PBEsol run on ilmenite-type LiTaO3 in R-3 finished: ρ = 7.036 g/cc, average distance from each atom to its closest neighbor = 1.959 Å, a-axis lattice constant = 5.209 Å, c-axis lattice parameter = 14.21 Å, average distance from the Ta site to its 6 nearest neighbors = 2.001 Å [measured: LiTaO3 (trigonal, R3c): density 7.45 g/cm³ (single crystal, 298 K)]
r²SCAN run on ordered In0.5Ga0.5Se0.5Te0.5 in Fmmm finished: longest Ga–neighbour distance in the first coordination sphere = 2.645 Å
LDA run on ZrMoMn2Ru4 in R-3m, +1.5% biaxial strain in the (0001) plane finished: magnetization M = 0.99 μ_B/atom
PBEsol run on ordered Zr0.5Ti0.5Si in Pmmm finished: lowest ω_opt(Γ) (< 0 if imaginary) = 64.09 cm⁻¹